Relaxed structures from a DFT study of Se on As's site at the Ga core of the 90° Shockley partial in GaAs (F-43m)

They can include metastable forms and reference structures, such as a clean host or a free molecule. Learned potentials proposed many of the starting structures, and made any amorphous part.

The defect in the dipole's cell (As287Ga288Se, charge -1), relaxed in r2SCAN:
576
Lattice="19.6274 -19.6999 0.0151 21.968 19.6999 -0.0305 0 0 16.0337" pbc="T T T"
As 20.428 -16.83 0.029
Ga 22.714 -16.001 0.022
As 15.673 -13.542 0.027
As 22.616 -13.546 0.015
Ga 17.99 -12.719 0.024
As 10.981 -10.263 0.03
As 17.964 -10.255 0.015
Ga 13.31 -9.421 0.011
Ga 20.282 -9.439 0.009
As 20.317 -6.978 0.005
Ga 22.636 -6.155 -0.002
Ga 29.463 -6.248 0.002
Ga 8.592 -6.127 0.02
Ga 15.699 -6.143 0.006
As 8.5 -3.667 0.019
As 15.827 -3.683 -0.003
As 36.183 -3.733 0.029
Ga 3.806 -2.869 0.023
Ga 18.19 -2.867 0
As 18.53 -0.421 -0.001
As 38.16 -0.429 0.01
Ga 1.114 0.411 0.038
As 35.429 2.807 0.025
As 21.148 2.873 -0.01
Ga 23.485 3.703 -0.014
Ga 37.731 3.69 0.014
Ga 16.66 3.769 -0.009
As 30.605 6.094 0.023
As 16.716 6.2 -0.003
As 23.589 6.159 -0.008
Ga 32.946 6.939 0.016
Ga 19.012 7.006 -0.009
Ga 25.923 6.968 -0.003
As 25.95 9.431 -0.002
As 19.023 9.45 -0.002
Ga 14.428 10.23 0.013
Ga 21.322 10.271 -0.007
Ga 28.276 10.251 0.011
As 14.391 12.662 0.049
As 21.278 12.723 -0.005
As 28.246 12.719 -0.001
Ga 16.662 13.525 0.003
Ga 23.58 13.542 -0.007
As 23.473 15.996 -0.01
Ga 18.818 16.818 0.001
Ga 31.741 -3.002 0.104
As 3.458 -0.418 0.088
Ga 35.797 0.329 0.086
Ga 7.898 0.41 0.056
Ga 30.602 3.601 0.062
Ga 13.959 0.636 0.239
As 32.214 -0.688 0.424
Ga 11.682 0.693 1.15
As 12.236 -3.558 1.854
As 28.747 -0.484 1.939
Ga 24.331 0.418 1.927
As 10.973 2.938 1.903
Ga 8.704 7.014 1.943
As 16.975 -16.827 2.038
Ga 19.272 -15.995 2.034
As 19.167 -13.538 2.024
As 26.047 -13.509 1.993
Ga 14.466 -12.757 2.033
Ga 21.469 -12.72 2.017
As 14.465 -10.267 2.019
As 21.433 -10.264 2.011
As 28.308 -10.258 1.983
Ga 30.618 -9.493 1.993
Ga 9.818 -9.402 2.036
Ga 16.797 -9.439 2.022
Ga 23.734 -9.438 2.006
As 30.608 -7.072 1.991
As 16.837 -6.967 2.022
As 23.758 -6.987 2.002
As 9.825 -6.903 2.022
Ga 19.174 -6.155 2.012
Ga 26.063 -6.18 1.992
Ga 12.171 -6.059 1.956
As 5.021 -3.675 2.036
As 19.303 -3.693 2.014
As 26.15 -3.728 1.989
Ga 21.643 -2.859 1.996
Ga 28.455 -2.936 1.983
Ga 14.687 -2.821 1.987
Ga 35.088 -2.831 2.041
As 21.967 -0.411 1.982
Ga 17.509 0.424 2.03
Ga 39.289 0.413 2.002
As 4.239 2.872 2.012
As 17.723 2.878 1.998
As 24.644 2.867 1.979
Ga 34.179 3.53 2.043
Ga 20.032 3.707 1.997
Ga 27.025 3.655 1.984
Ga 6.492 3.752 1.969
Ga 13.214 3.841 1.952
As 27.095 6.13 1.994
As 34.106 6.05 2.014
As 20.132 6.162 1.996
As 13.274 6.253 1.993
Ga 29.447 6.93 2.034
Ga 15.58 7.003 2
Ga 22.444 6.989 1.996
As 15.58 9.435 2.012
As 22.474 9.447 1.999
As 29.464 9.423 2.015
Ga 17.869 10.264 2.001
Ga 24.79 10.269 2
As 17.824 12.707 2.002
As 24.759 12.73 2.001
Ga 20.111 13.535 1.999
Ga 27.076 13.563 2.005
As 20.001 15.981 1.994
Ga 22.279 16.815 1.992
As 21.981 19.272 1.999
Ga 32.883 -6.228 2.082
As 32.852 -3.805 2.128
Ga 7.334 -2.798 2.055
As 15.207 -0.405 2.054
As 34.636 -0.444 2.074
Ga 4.642 0.425 2.077
As 31.727 2.729 2.092
As 7.029 -0.346 2.195
Ga 31.059 0.322 2.269
Se 11.784 -0.376 3.636
Ga 11.147 -2.867 3.931
Ga 27.642 0.386 3.902
Ga 35.954 0.379 3.906
Ga 9.857 3.807 3.944
As 9.852 6.234 3.939
As 20.437 -16.826 4.037
Ga 22.725 -15.996 4.034
As 15.688 -13.537 4.032
As 22.618 -13.545 4.022
Ga 18.002 -12.716 4.027
Ga 24.907 -12.721 4.011
As 10.98 -10.27 4.034
As 17.972 -10.256 4.021
As 24.866 -10.276 4.007
Ga 27.161 -9.474 3.991
Ga 13.301 -9.398 4.014
Ga 20.288 -9.44 4.015
As 20.323 -6.983 4.012
As 27.159 -7.043 3.995
As 13.321 -6.902 3.991
Ga 29.468 -6.317 3.99
Ga 22.636 -6.155 4.004
Ga 15.678 -6.118 4.024
Ga 8.667 -6.025 4.034
As 29.469 -3.908 3.971
As 22.752 -3.701 3.999
As 36.236 -3.739 4.013
As 15.78 -3.647 4.033
As 8.669 -3.503 4.039
Ga 3.781 -2.879 4.031
Ga 25.069 -2.88 3.99
Ga 18.164 -2.849 4.015
As 3.455 -0.423 4.033
As 25.336 -0.429 3.973
As 38.279 -0.428 4.043
Ga 1.133 0.418 4.019
Ga 20.868 0.426 4.014
Ga 14.145 0.464 4.048
As 28.157 2.814 4.009
As 35.458 2.829 4.039
As 14.289 2.915 3.953
As 21.159 2.876 3.997
As 7.581 2.99 3.999
Ga 16.602 3.705 3.996
Ga 23.497 3.702 3.986
Ga 37.754 3.702 4.01
As 16.686 6.155 4.003
As 23.601 6.165 3.994
Ga 32.946 6.93 4.013
Ga 12.141 7.03 3.998
Ga 18.989 6.977 3.999
Ga 25.935 6.982 3.994
As 19.01 9.427 4
As 12.133 9.452 3.999
As 25.971 9.454 4
Ga 14.438 10.227 4.02
Ga 21.311 10.257 4.003
Ga 28.303 10.292 4.01
As 14.418 12.654 4.042
As 21.27 12.71 4.004
As 28.301 12.78 4.005
Ga 16.687 13.522 4.013
Ga 23.571 13.533 4.003
As 23.456 15.986 4.001
Ga 18.869 16.817 4.01
Ga 31.698 -3.034 4.149
As 18.515 -0.404 4.073
Ga 30.597 3.569 4.089
As 30.605 6.072 4.058
Ga 8.059 0.596 4.266
As 31.224 -0.632 4.631
Ga 10.266 0.6 5.375
As 28.906 -0.608 5.735
As 34.888 -0.453 5.932
As 10.961 2.915 5.908
Ga 19.277 -15.994 6.047
As 19.167 -13.537 6.036
As 26.048 -13.505 6.026
Ga 14.508 -12.708 6.031
Ga 21.471 -12.72 6.029
As 21.433 -10.264 6.022
As 28.313 -10.257 5.994
As 14.483 -10.236 6.016
Ga 30.614 -9.468 6.018
Ga 9.817 -9.405 6.035
Ga 16.813 -9.427 6.022
Ga 23.734 -9.439 6.009
As 16.85 -6.965 6.015
As 23.757 -6.99 6.008
As 30.609 -7.042 6.017
As 9.823 -6.908 6.038
Ga 19.183 -6.154 6.014
Ga 26.065 -6.194 6
Ga 12.168 -6.065 6.013
As 4.997 -3.702 6.028
As 19.309 -3.697 6.008
As 26.14 -3.749 5.996
As 12.227 -3.563 6.027
Ga 28.444 -3.001 5.953
Ga 21.645 -2.864 6.003
Ga 35.102 -2.915 6.009
Ga 7.295 -2.811 6.04
As 21.968 -0.417 6.009
Ga 24.286 0.436 5.985
Ga 39.368 0.429 6.026
As 4.234 2.878 6.027
As 17.7 2.873 6.007
As 24.625 2.88 5.998
Ga 13.245 3.733 5.985
Ga 20.022 3.696 5.998
Ga 26.99 3.692 5.983
Ga 34.262 3.681 6.036
Ga 6.496 3.755 6.029
As 34.157 6.149 6.023
As 13.261 6.175 5.987
As 20.126 6.155 6.003
As 27.082 6.155 6.005
Ga 8.711 7.007 5.962
Ga 15.56 6.977 6.009
Ga 22.441 6.979 5.999
Ga 29.432 6.956 6.032
As 15.575 9.416 6.02
As 22.47 9.436 6.005
As 29.458 9.44 6.019
Ga 17.87 10.24 6.007
Ga 24.787 10.255 6.005
As 17.837 12.682 6.005
As 24.751 12.714 6.006
Ga 20.121 13.529 6.015
Ga 27.065 13.542 6.006
As 20.021 15.979 6.015
Ga 22.3 16.821 6.017
As 22.064 19.285 6.034
As 16.978 -16.823 6.052
Ga 32.907 -6.262 6.063
As 32.88 -3.834 6.109
Ga 14.643 -2.783 6.052
As 6.766 -0.397 6.098
Ga 4.478 0.417 6.069
Ga 17.326 0.431 6.067
As 31.931 2.804 6.112
As 14.917 -0.329 6.203
Ga 32.626 0.414 6.338
As 10.205 -0.4 7.667
Ga 27.879 0.405 7.838
Ga 10.804 -2.789 7.939
As 25.479 -0.421 7.921
Ga 35.939 0.374 7.936
Ga 9.876 3.769 7.931
Ga 22.726 -15.993 8.045
As 15.68 -13.533 8.042
As 22.627 -13.536 8.033
Ga 17.998 -12.713 8.04
Ga 24.907 -12.677 8.019
As 10.979 -10.255 8.046
As 17.967 -10.25 8.032
As 24.88 -10.235 8.014
Ga 13.31 -9.42 8.022
Ga 20.286 -9.435 8.025
Ga 27.185 -9.433 7.999
As 20.32 -6.975 8.022
As 27.204 -6.988 8.004
As 13.349 -6.942 7.998
Ga 22.638 -6.152 8.013
Ga 29.51 -6.193 8.015
Ga 8.59 -6.126 8.044
Ga 15.697 -6.14 8.019
As 36.23 -3.783 8.008
As 8.497 -3.667 8.048
As 15.822 -3.681 8.013
As 22.758 -3.694 8.008
As 29.566 -3.74 7.998
Ga 18.184 -2.865 8.014
Ga 25.08 -2.862 7.99
As 18.524 -0.421 8.013
As 38.251 -0.433 8.013
Ga 20.848 0.428 7.994
As 28.191 2.847 7.961
As 35.452 2.82 8.038
As 7.633 2.881 8.008
As 21.144 2.876 8.007
As 14.371 3.007 8.011
Ga 23.481 3.707 8
Ga 37.759 3.704 8.029
Ga 16.653 3.765 8.014
As 30.606 6.095 8.031
As 9.846 6.202 7.957
As 16.715 6.197 8.014
As 23.586 6.163 8.009
Ga 12.14 6.992 7.989
Ga 19.01 7.004 8.01
Ga 25.92 6.97 8.012
Ga 32.942 6.951 8.021
As 12.135 9.418 7.992
As 19.023 9.448 8.016
As 25.948 9.433 8.015
Ga 14.433 10.218 8.026
Ga 21.324 10.266 8.014
Ga 28.274 10.253 8.025
As 21.284 12.717 8.019
As 28.244 12.719 8.017
Ga 16.69 13.481 8.007
Ga 23.586 13.539 8.017
As 23.481 15.993 8.02
Ga 18.854 16.802 8.015
As 20.442 -16.825 8.055
Ga 3.814 -2.87 8.053
As 3.492 -0.416 8.127
Ga 1.161 0.42 8.092
Ga 7.91 0.404 8.086
Ga 30.606 3.601 8.061
As 14.406 12.651 8.057
Ga 31.884 -3.012 8.171
Ga 13.884 0.633 8.299
As 32.447 -0.624 8.642
Ga 11.648 0.618 9.337
As 34.695 -0.605 9.801
As 12.239 -3.572 9.881
As 28.756 -0.47 9.907
Ga 24.323 0.423 9.938
As 10.975 2.936 9.918
As 19.169 -13.534 10.042
As 26.048 -13.505 10.008
Ga 14.467 -12.751 10.045
Ga 21.472 -12.715 10.034
As 14.462 -10.263 10.035
As 21.437 -10.26 10.027
As 28.307 -10.26 9.998
Ga 30.616 -9.502 10.007
Ga 16.795 -9.436 10.037
Ga 23.739 -9.433 10.021
As 30.604 -7.08 10.006
As 16.834 -6.964 10.038
As 23.765 -6.982 10.015
As 9.826 -6.901 10.042
Ga 19.171 -6.153 10.027
Ga 26.072 -6.172 10.005
Ga 12.172 -6.056 9.97
As 19.297 -3.691 10.028
As 26.161 -3.717 9.994
Ga 35.104 -3.021 10.027
Ga 21.636 -2.857 10.008
Ga 28.469 -2.927 9.995
Ga 14.68 -2.806 9.999
As 21.962 -0.41 9.993
Ga 17.502 0.42 10.045
Ga 39.275 0.424 10.038
As 4.244 2.871 10.034
As 17.723 2.876 10.017
As 24.641 2.87 9.993
Ga 34.154 3.558 10.031
Ga 20.028 3.708 10.016
Ga 27.022 3.656 9.998
Ga 6.493 3.757 9.989
Ga 13.216 3.831 9.985
As 27.093 6.13 10.008
As 34.1 6.067 10.02
As 13.275 6.246 10.012
As 20.131 6.163 10.016
Ga 29.442 6.937 10.042
Ga 8.705 7.011 9.959
Ga 15.58 6.997 10.019
Ga 22.443 6.988 10.016
As 15.583 9.428 10.029
As 22.474 9.445 10.021
As 29.463 9.427 10.027
Ga 17.871 10.256 10.023
Ga 24.79 10.267 10.021
As 17.826 12.701 10.029
As 24.762 12.727 10.024
Ga 20.114 13.529 10.023
Ga 27.079 13.562 10.028
As 20.001 15.979 10.024
Ga 22.281 16.816 10.02
As 21.971 19.273 10.032
As 16.984 -16.819 10.057
Ga 19.284 -15.989 10.055
Ga 9.816 -9.396 10.052
Ga 32.893 -6.302 10.103
As 5.027 -3.676 10.062
Ga 7.343 -2.796 10.097
As 15.213 -0.397 10.074
Ga 4.667 0.425 10.112
As 31.704 2.76 10.115
As 32.855 -3.88 10.196
As 7.048 -0.341 10.233
Ga 31.027 0.367 10.345
As 11.761 -0.363 11.657
Ga 11.183 -2.751 11.938
Ga 27.659 0.378 11.91
Ga 9.859 3.808 11.946
As 15.67 -13.547 12.047
As 22.616 -13.546 12.039
Ga 17.991 -12.723 12.043
Ga 24.905 -12.722 12.027
As 10.98 -10.267 12.049
As 17.965 -10.261 12.037
As 24.862 -10.278 12.023
Ga 27.158 -9.48 12.008
Ga 13.301 -9.394 12.032
Ga 20.283 -9.443 12.03
As 20.319 -6.985 12.025
As 27.152 -7.049 12.009
As 13.32 -6.901 12.008
Ga 29.462 -6.33 12.009
Ga 22.633 -6.156 12.017
Ga 15.676 -6.112 12.041
As 29.451 -3.92 11.984
As 22.748 -3.7 12.008
As 15.774 -3.643 12.047
Ga 25.065 -2.878 11.995
Ga 18.158 -2.848 12.032
As 25.343 -0.426 11.976
As 38.072 -0.43 11.977
Ga 1.118 0.415 12.048
Ga 20.873 0.423 12.032
Ga 35.674 0.394 11.995
As 28.153 2.814 12.024
As 35.409 2.848 12.029
As 14.292 2.877 11.969
As 21.161 2.874 12.013
As 7.579 2.999 12.015
Ga 16.588 3.696 12.013
Ga 23.498 3.7 12.005
Ga 37.743 3.689 12.02
As 16.685 6.148 12.022
As 9.85 6.234 11.956
As 23.602 6.162 12.013
Ga 32.941 6.934 12.032
Ga 12.14 7.025 12.013
Ga 18.985 6.976 12.02
Ga 25.937 6.979 12.013
As 12.13 9.446 12.014
As 19.008 9.428 12.026
As 25.973 9.451 12.018
Ga 14.44 10.204 12.04
Ga 21.309 10.256 12.024
Ga 28.304 10.292 12.027
As 21.267 12.71 12.028
As 28.308 12.778 12.023
Ga 16.677 13.507 12.04
Ga 23.568 13.532 12.024
As 23.453 15.985 12.024
Ga 18.832 16.818 12.021
As 20.438 -16.827 12.058
Ga 22.727 -15.997 12.052
Ga 8.671 -6.01 12.053
As 36.208 -3.746 12.072
As 8.7 -3.499 12.059
Ga 3.779 -2.879 12.051
As 3.444 -0.424 12.053
As 18.524 -0.405 12.085
Ga 14.057 0.407 12.057
Ga 30.574 3.608 12.113
As 30.595 6.096 12.07
As 14.417 12.625 12.074
Ga 31.672 -3.049 12.187
Ga 8.073 0.612 12.314
As 31.144 -0.645 12.606
Ga 10.311 0.609 13.338
As 28.871 -0.64 13.762
As 10.95 2.926 13.926
As 26.043 -13.506 14.044
Ga 21.46 -12.728 14.044
As 21.423 -10.272 14.037
As 28.305 -10.266 14.012
As 14.48 -10.237 14.034
Ga 30.606 -9.481 14.032
Ga 16.81 -9.428 14.04
Ga 23.725 -9.449 14.025
As 30.592 -7.061 14.036
As 16.848 -6.965 14.031
As 23.744 -7 14.023
Ga 19.182 -6.154 14.03
Ga 26.05 -6.208 14.015
Ga 12.17 -6.058 14.031
As 26.109 -3.762 14.005
As 4.999 -3.705 14.042
As 19.31 -3.697 14.023
As 12.227 -3.567 14.028
Ga 28.411 -3.038 13.973
Ga 21.649 -2.865 14.019
Ga 7.3 -2.815 14.035
As 21.98 -0.418 14.027
As 34.715 -0.447 14.04
Ga 24.305 0.428 14.005
Ga 39.211 0.408 14.014
As 4.233 2.875 14.044
As 17.704 2.872 14.021
As 24.627 2.875 14.016
Ga 13.237 3.728 13.977
Ga 20.025 3.695 14.015
Ga 26.992 3.683 14.008
Ga 6.493 3.758 14.04
As 27.084 6.149 14.024
As 34.151 6.143 14.038
As 13.262 6.173 14.002
As 20.128 6.153 14.021
Ga 8.707 7.001 13.976
Ga 15.56 6.975 14.026
Ga 22.443 6.977 14.017
As 15.574 9.413 14.046
As 22.471 9.434 14.023
As 29.459 9.441 14.039
Ga 17.863 10.25 14.03
Ga 24.788 10.252 14.022
As 17.821 12.696 14.041
As 24.751 12.712 14.023
Ga 20.105 13.54 14.029
Ga 27.065 13.54 14.019
As 19.992 15.994 14.031
Ga 22.274 16.827 14.026
As 21.958 19.285 14.016
As 16.95 -16.829 14.062
Ga 19.26 -16.005 14.058
As 19.154 -13.546 14.051
Ga 14.501 -12.711 14.053
Ga 9.819 -9.406 14.055
As 9.827 -6.909 14.052
Ga 32.887 -6.28 14.081
As 32.833 -3.864 14.137
Ga 35.033 -2.899 14.063
Ga 14.638 -2.786 14.073
As 6.753 -0.404 14.113
Ga 4.472 0.413 14.084
Ga 17.34 0.428 14.08
As 31.888 2.837 14.116
Ga 34.227 3.672 14.07
Ga 29.43 6.96 14.058
As 14.949 -0.336 14.196
Ga 32.387 0.426 14.367
As 10.18 -0.4 15.645
Ga 10.805 -2.783 15.926
As 25.495 -0.428 15.948
Ga 27.901 0.392 15.887
Ga 9.872 3.777 15.939
Ga 24.896 -12.692 16.037
As 24.863 -10.254 16.033
Ga 27.164 -9.46 16.016
As 27.166 -7.026 16.022
As 13.349 -6.94 16.017
As 29.478 -3.824 16.012
As 22.756 -3.696 16.026
Ga 25.08 -2.868 16.014
Ga 20.858 0.424 16.015
As 28.192 2.84 15.986
As 7.631 2.885 16.021
As 14.374 3.022 16.016
As 9.845 6.208 15.977
Ga 12.14 6.996 16
As 12.133 9.421 16.01
